When tBuNH2 adsorbed on hydroxylated anatase TiO2(001), with 4.7 terminal OH per nm² (coverage 0.78 per nm², intact) is calculated with ωB97M-V//r2SCAN+rVV10 (remark: not checked against measurements; the real surface's reconstruction is left out; at best metastable, as a reacted form is lower in r2SCAN+rVV10), the electronic adsorption energy ΔE_ads, exothermic negative is -1.21 eV.

When the aqueous conversion of [Fe(C2H3O3)(H2O)4]²⁺ (octahedral, sextet, ligand bound by 1 alcohol O and 1 carboxyl O, protonated at carboxyl O) to [Fe(C2H4O3)(OH)(H2O)4]²⁺ (octahedral, sextet, ligand bound by 1 carboxyl O, protonated at alcohol O and carboxyl O) (balanced by liquid water; ligand, in any protonation state: glycolate) is calculated with r2SCAN-D4/SMD//B3LYP-D4 with no outer waters (remark: not checked against measurements), the standard Gibbs energy difference (products − reactants) at 25 °C is 15.7 kJ mol⁻¹.

We ran scalar-relativistic r2SCAN on the Kr + Tc system (two neutral atoms in free space) (lowest state found, E(AB) − E(A) − E(B)) (remark: not checked against measurements; r2SCAN's free Tc atom has a configuration that isn't the lowest in CCSD(T)) and found that its interaction energy at a separation of 1 Å is 192.9 eV, its interaction energy at a separation of 1.1 Å is 124.4 eV, its interaction energy at a separation of 1.2 Å is 81.56 eV, its interaction energy at a separation of 1.3 Å is 54.04 eV, its interaction energy at a separation of 1.4 Å is 35.91 eV and its interaction energy at a separation of 1.5 Å is 24.02 eV.

When the B_C–O_i complex in 4H-SiC (4H polytype, charge -1, Cs symmetry, atom: the defect's B, with 1 O and 3 Si as neighbours) is calculated with r2SCAN meta-GGA, the highest local vibrational mode (LVM) frequency with only this atom allowed to move is 961 cm⁻¹, the Einstein wavenumber along the intermediate principal axis (all other atoms fixed) is 839 cm⁻¹ and the lowest principal Einstein frequency of the atom with the rest of the lattice held fixed is 756 cm⁻¹.

We ran DFT-LDA on layered hexagonal phase of AlN with a scandium cation fraction of 8.33%, constrained to stay flat (film constrained in plane to the (0001) net of the wurtzite phase, equibiaxial strain +2%, alloy modeled by one Al44Sc4N48 SQS) (remark: not checked against measurements) and found that its a is 3.188 angstrom and its unit-cell parameter c is 4.274 angstrom.

We ran DFT (PBEsol) on t-ZrO2:Al (P42/nmc) with 6.25% Al on the cation sublattice and 1.56% charge-compensating V_O on the O sublattice (in-plane cell vectors of the polar phase's (111) plane scaled by +3% biaxial strain, own orientation of lowest energy, one special quasi-random Zr30Al2O63 cell) (remark: not checked against measurements; the tetragonal cell is distorted, and is tetragonal only on average) and found that its shortest edge length of the pseudo-cubic unit cell is 5.101 angstrom, its intermediate pseudo-cubic cell parameter is 5.112 angstrom and its longest pseudocubic axis is 5.229 angstrom.

When a C atom (bonded to 3 H and C; one of 3 alike) of intact adsorbed (2,4-dimethylpentadienyl)(ethylcyclopentadienyl)ruthenium on dehydrated a-SiO2 surface carrying free OH groups (1.4 per nm²) alongside strained, exposed Si atoms (at a coverage of 0.69/nm²) is calculated with HSE06 ΔSCF on r2SCAN+rVV10 geometries (remark: its lab check passed, but had no case like this; one small patch, and a learned potential made the glass; the surface is metastable, as it has a lower form), the C 1s core-level binding energy (CLBE, from the surface's pre-adsorption vacuum level, aligned to one measured peak) is 291.38 eV.

When wurtzite GaN with Ca on 8.33% of the cation sites and Ge on 8.33% of the cation sites (stress-free, one quasi-random Ga40Ca4Ge4N48 cell, uniform polarization reversal through the layered hexagonal structure) is calculated with r2SCAN+rVV10, the transition-state cell volume normalised by the number of cation sites is 22.71 Å³, the transition-state c/a ratio is 1.370 and the calculated E_gap (at the transition state) is 1.53 eV.

When the aqueous cleavage of the Si-Si bond of SiH2(OH)-Si(SiH3)(GeH3)2 (a cluster model of SiGe) by OH⁻ (3 further explicit waters, etchant at 1 mol/L, direct path with no adduct) is calculated with r2SCAN-D4/SMD//B3LYP-D4 (remark: this method missed its lab check), the ΔG‡ at 25 °C (maximum rise in G from the reactants or any prior minimum) is 67.6 kJ mol⁻¹ and the log10 of the Eyring rate constant per bond (s⁻¹) at 25 °C and 1 M etchant is 0.9.

We ran optB88-vdW//rev-vdW-DF2 on IrF6(ads) on Ir(111) (remark: the same calculation in rev-vdW-DF2 missed its lab check on binding energies) and found that its Gibbs free energy change on adsorption (harmonic) at 200 °C and 10 Pa is -1.30 eV, its Gibbs free energy change on adsorption (harmonic) at 300 °C and 10 Pa is -1.06 eV and its Gibbs free energy change on adsorption (harmonic) at 400 °C and 10 Pa is -0.82 eV.

When layered hexagonal (held flat) ZnO with Mg on 16.7% of the cation sites (clamped to the wurtzite phase's (0001) plane at -3% biaxial strain, one quasi-random Zn40Mg8O48 cell) is calculated with HSE06 on r2SCAN+rVV10 geometries (remark: not checked against measurements), the E_VBM − E_VBM(wurtzite film), aligned at the anions is 0.04 eV and the ΔE_c (conduction-band edge minus that of the wurtzite film, anion-referenced) is -0.14 eV.

When the N_i defect in ordered Hf0.5Zr0.5O2 [P21, No. 4] (alloy with ordered site occupancies, growth conditions best suited to forming the defect, μ_N − μ_N(elemental) = -1.03 eV) is calculated with r2SCAN with HSE06 band edges (remark: a lower state may be missing; not checked against measurements), the formation energy (charge +3, Fermi level at VBM) is 0.80 eV, the formation energy (charge +2, Fermi level at VBM) is 2.28 eV, the formation energy (charge +1, Fermi level at VBM) is 3.60 eV, the formation energy (charge 0, Fermi level at VBM) is 5.55 eV, the formation energy (charge -1, Fermi level at VBM) is 8.34 eV and the formation energy (charge -2, Fermi level at VBM) is 12.10 eV.

We ran harmonic transition-state theory on optB88-vdW//rev-vdW-DF2 on HCO* → CH* + O* on Rh(211) (remark: the same calculation in rev-vdW-DF2 missed its lab check on barriers) and found that its log10(k_f/s⁻¹) at 200 °C is 5.7, its log10(k_f/s⁻¹) at 300 °C is 7.0, its log10(k_f/s⁻¹) at 400 °C is 7.9 and its log10 of the reverse reaction rate per site in s⁻¹ at unit coverages and 300 °C is 3.3.

We ran r2SCAN+rVV10 on tetrakis(dimethylamido)hafnium adsorbed on a full inhibitor layer of diethyl sulfide (bound by Et2S → C4H9S* + ½ H2; 2.7 per nm²), less one molecule per cell, on clean (111) facet of Cu (1.48 nm² supercell) (remark: not checked against measurements) and found that its molecular adsorption energy (negative if bound) is -1.04 eV.

We ran RPBE//rev-vdW-DF2 on the bond scission CH3OH(a) → CH3O(a) + H(a) on Mo(110) with an ethylbenzene adlayer of 1.7 molecules/nm² (1.75 nm² cell, PhEt: ethylbenzene) (remark: the search may have missed a lower arrangement of the layer) and found that its E_a,rev (from separately adsorbed products) is 1.68 eV.

When GaN (wurtzite), Sc content 25% of all cation sites, Sc in alternate (0001) layers only (relaxed lattice, Ga36Sc12N48 simulation cell) is calculated with r2SCAN+rVV10, the a is 3.263 angstrom and the unit-cell parameter c is 5.217 angstrom.

When an O atom (bonded to 4 In; to 3 In without the defect; 2.56 Å from the defect) at interstitial H (charge -1; as H on metal; nearest metals In at 1.9 Å, In at 2.0 Å, In at 2.8 Å, In at 2.8 Å and In at 3.1 Å) in amorphous-phase In2O3 is calculated with LAK on r2SCAN geometries (remark: such values missed their lab check; a learned potential made the glass; usually not the lowest form at this charge; includes a lasting rearrangement of the glass), the electric quadrupole coupling constant C_Q of the O-17 nucleus is 3.46 MHz.

We ran r2SCAN meta-GGA on a •C≡Si3 center with F added close to the interface of SiO2 with (11-20)-oriented 4H-SiC (4H-SiC side, 0.9 Å from interface no. 1) (remark: one site in one model; the site was built around H, so may be tight; a lower structure may be missing; not checked against measurements) and found that its passivation reaction energy E_r w.r.t. F2 molecules, with the Fermi energy at the centre of the 4H-SiC band gap (negative values exothermic) is -2.83 eV and its passivation reaction energy (negative if exothermic) from HF, releasing 1/2 H2 (Fermi level at mid-gap of 4H-SiC) is -0.02 eV.

When a Ga atom (bonded to 4 O; to 5 O without the defect; 2.12 Å from the defect) at an O vacancy (charge +2; the missing O was bonded to 1 Ga and 3 Zn; nearest metals Ga at 2.1 Å, Zn at 2.2 Å, Zn at 2.2 Å, Zn at 2.2 Å and Ga at 3.0 Å) in a-GaZnO (Ga:Zn = 1:1) is calculated with HSE06 on r2SCAN geometries (remark: such values missed their lab check; a learned potential made the glass; includes a lasting rearrangement of the glass), the quadrupole interaction constant C_Q of the ⁷¹Ga nucleus is -25.7 MHz.

When LaNiIn [P-62m, No. 189] (r2SCAN lattice parameters and atomic positions) is calculated with LAK + Boltzmann transport with a constant mean free path (remark: not checked against measurements), the transverse Lorentz-force magnetoresistance Δρ/ρ (mean over three axes, B × MFP = 100 T nm) is 2.5 %, the transverse Lorentz-force magnetoresistance Δρ/ρ (mean over three axes, B × MFP = 1000 T nm) is 64 %, the orbital Δρ_∥/ρ_0 averaged over three axes at Bℓ = 100 T·nm is 1.3 % and the orbital Δρ_∥/ρ_0 averaged over three axes at Bℓ = 1000 T·nm is 25 %.

When the Y_B defect in cubic BP (neutral, Y relaxed off-center) is calculated with r2SCAN + T-matrix (remark: not checked against measurements), the resonance frequency for phonon scattering is 2.6 THz.

We ran r2SCAN meta-GGA on near-interface V_N in a SiO2/Si3N4 stack (interface 2, depth 6.2 Å into a-Si3N4, 3 silicon neighbors) (remark: one site in one model; one charge is only metastable; the glass itself may hold the carrier; not converged with the cell's size; the same calculation in HSE06 missed its lab check) and found that its -3/-4 CTL referenced to the VBM of amorphous Si3N4 is 3.70 eV.

When the reaction TaBr5(g) + 9/2 SiH3N(CH3)2(g) → TaSi2(s) + 9/2 CH3NCH2(g) + 5/2 SiBr2(g) + 9 H2(g) is calculated with CCSD(T) with measured sublimation enthalpies and rev-vdW-DF2's formation energy of the solid, the heat of reaction at 298 K (ΔH) is 7.63 eV.

When gaseous InMe2(Me-amd) (name: (N,N'-dimethylacetamidinato)dimethylindium) is calculated with B2GP-PLYP-D3(BJ)//ωB97X-D3(BJ) (remark: not checked against measurements; the ion is at best metastable), the adiabatic EA with rearrangement of the anion is -0.39 eV and the vertical detachment energy of the isomerized anion is 1.74 eV.